## Te11Se (C2), +2% biaxial strain in the (001) plane
PBEsol results
mean in-plane stress, positive in tension: 1.248 GPa

## cubic perovskite SrNbO$_{3}$, +2.4% (001) biaxial strain, out-of-plane dimension fixed
PBE results
mean in-plane stress, positive in tension: 8.700 GPa